At the r2SCAN meta-GGA level, Au8Cr (I4/mmm, no. 139) shows a lightness (L*) of 82, a color coordinate a* of 4, a b* coordinate in CIELAB colour space of 12 and a C* (CIELAB color) of 13. At the r2SCAN meta-GGA level, Al2AuIr2NiTi2 (P-4m2, no. 115) shows a bulk modulus B of 199 GPa.